Computed values

When tetragonal CoMnLaGe2 (I-4m2) is calculated with HSEsol (remark: doubtful), the excess enthalpy over a mechanical mixture of I4/mmm LaMn2Ge2 and I4/mmm LaCo2Ge2 is -59.79 meV atom⁻¹.

When orthorhombic CoMn3La2Ge4 (C222) is calculated with GGA-PBEsol, the excess enthalpy over a mechanical mixture of I4/mmm LaMn2Ge2 and I4/mmm LaCo2Ge2 is 13.70 meV atom⁻¹, the Poisson's ratio from the Hill-averaged bulk and shear moduli is 0.286, the longitudinal wave velocity of the polycrystalline aggregate is 4.988 km/s, the v_t (polycrystal) is 2.729 km/s and the Debye characteristic temperature from elastic data is 350.7 K.